DFT results

| Formula | Space group | System | Method | Remark | Result |
|---|---|---|---|---|---|
| Mo3S4Se2 | - | sheet, -1% biaxial strain in its plane | GFN1-xTB (tight binding) | without LO-TO splitting | highest Γ-point phonon frequency 395 cm-1 |
| germanium carbide | P3m1, No. 156 | -1.5% biaxial strain parallel to (0001) | GFN1-xTB (tight binding) | - | lowest ω_opt(Γ) (< 0 if imaginary) 87.46 cm-1 |